Calculated properties

- orthorhombic LaIrPtGa₂ intermetallic (No. 67), gallium-site germanium (5-fold site), 1 in 12: GGA-PBEsol DOS near EF (about ±0.4 eV) 0.534 states/eV per atom
- monoclinic tantalum iridium silicide TaIrSi (No. 11), silicon-site gallium (next to 5 Ir and 4 Ta), 1 in 12: GGA-PBEsol DOS near EF (about ±0.4 eV) 0.418 states/eV per atom
- orthorhombic indium rhodium oxide InRhO₃ (No. 62), (1 0 0) facet, 10.8 Å film: r²SCAN ionization energy 5.30 eV
- Ba2Pt6AlP (R-3m): GGA-PBEsol ΔEf -0.79 eV/atom